a learned potential (on structures that it relaxed and DFT didn't) predicts that Ti7SiN8 (Fm-3m) (ion: H, by: interstitial, directions: 1) has a migration barrier for interstitial H along the easiest path, by a learned potential of 1.06 eV.

a learned potential (on structures that it relaxed and DFT didn't) gives V8C7 (P4332) (ion: H, by: interstitial, directions: 1) a migration barrier for interstitial H along the easiest path, by a learned potential of 2.40 eV.

a learned potential (on structures that it relaxed and DFT didn't) gives BaZnO₂ (P3₁21) (ion: H, by: interstitial, directions: 1) a migration barrier for interstitial H along the easiest path, by a learned potential of 0.614 eV.

a learned potential (on structures that it relaxed and DFT didn't) predicts that orthorhombic Ca₃Mn₂O₇ (Cmc2₁) (ion: H, by: interstitial, directions: 1) has a migration barrier for interstitial H along the easiest path, by a learned potential of 0.332 eV.

a learned potential (on structures that it relaxed and DFT didn't) gives CrVO4-type VPO4 (Cmcm) (ion: H, by: interstitial, directions: 1) a migration barrier for interstitial H along the easiest path, by a learned potential of 0.115 eV.

a learned potential (on structures that it relaxed and DFT didn't) gives Sc₃VO₆ (R3̄) (ion: H, by: interstitial, directions: 1) a migration barrier for interstitial H along the easiest path, by a learned potential of 0.756 eV.

a learned potential (on structures that it relaxed and DFT didn't) predicts that spinel ZnFe₂O₄ (ion: H, by: interstitial, directions: 1) has a migration barrier for interstitial H along the easiest path, by a learned potential of 0.435 eV.

a learned potential (on structures that it relaxed and DFT didn't) gives Pd₅B (P2₁/c) (ion: H, by: interstitial, directions: 1) a migration barrier for interstitial H along the easiest path, by a learned potential of 0.19 eV.

a learned potential (on structures that it relaxed and DFT didn't) gives CrTi₂O₆ (C2/m) (ion: H, by: interstitial, directions: 1) a migration barrier for interstitial H along the easiest path, by a learned potential of 0.693 eV.